DFT results

With r2SCAN+rVV10, we obtain for orthorhombic SrYAgS3 (space group Cmcm, no. 63) a ρ_calc of 4.64 g/cm^3, a formation energy with respect to competing phases of 24 meV atom⁻¹ and an E_coh per atom of 4.98 eV/atom.
With r2SCAN+rVV10, we obtain for Ba6Sb3O (space group Cmc21) a ρ_calc of 4.58 g/cm^3, a formation energy with respect to competing phases of 118 meV atom⁻¹, an E_coh per atom of 3.95 eV/atom and a DOS at the Fermi level of 0.25 per eV per atom.